Computed values

4H-silicon carbide, (N_C + O_i) complex, polytype 4H, quasicubic (k) C lattice site, defect charge 0, total spin 1/2, point group ≈ Cs by r²SCAN on HSE06 geometries (remark: this charge is never the stable one) → total spin-up minus spin-down population of the C atoms 0.27 electrons, total spin-up minus spin-down population of the N atoms 0.06 electrons, total spin-up minus spin-down population of the O atoms 0.01 electrons, total spin-up minus spin-down population of the Si atoms 0.67 electrons